Calculated properties

crystal & space group & functional & largest atomic magnetic moment [μ_B] & μ_0M_s [T] & absolute value of the spin polarization at E$_{F}$ [%] & E(lowest non-FM order) − E(FM) [meV per magnetic atom] \\
\hline
Ti$_{5}$Rh$_{4}$Pb$_{2}$ & I4/mmm, no. 139 & r2SCAN+rVV10 & 0.77 & 0.16 & 2 & 0.2 \\